Q: What does WC give for the (100) surface of RuCuAl4 (P4/nmm) (4.1 Å film)?
A: The work function φ is 4.3 eV.

Q: What does BLYP give for a VWN2(100) slab (Imm2) (slab thickness = 5.6 Å)?
A: The work function φ is 4.2 eV.

Experimentally, NbC (Fm-3m) has a work function of 4.02 eV (298 K).
Task: estimate the DFT-PBE result for the (10-10) surface of NbC (P63/mmc) (10.7 Å film).
Answer: work function φ 3.5 eV

Q: What does DFT-PBE give for a barium manganese arsenide(101) slab (I4/mmm) (slab thickness = 7.5 Å) (remark: not the ground state)?
A: The work function φ is 3.8 eV.

Task: estimate the DFT (LDA) result for the (100) surface of Ni2GaAs (Pmn21) (6.9 Å film).
Answer: work function φ 4.9 eV

Task: estimate the DFT-PBEsol result for a TiNbO4(100) slab (I-4m2) (slab thickness = 5.9 Å).
Answer: work function φ 3.6 eV

Q: What does optB86b-vdW give for a PdNiGe2(010) slab (Pmn21) (slab thickness = 16.7 Å)?
A: The work function φ is 4.8 eV.

Task: estimate the DFT-PBEsol result for a NiCuAl(11-20) slab (P3m1) (slab thickness = 6.6 Å).
Answer: work function φ 4.5 eV